Calculated properties

[hybrid DFT (HSE06)] HfTiNbSn (P4mm), (110) surface, 12.3 Å film: mean density of states in a window of roughly ±0.2 eV centred on E_F = 0.657 states/eV per atom
[DFT (LDA)] Ta₄IrCo(101) surface (P4/mcc), film 7.8 angstroms in thickness: mean density of states in a window of roughly ±0.2 eV centred on E_F = 1.020 states/eV per atom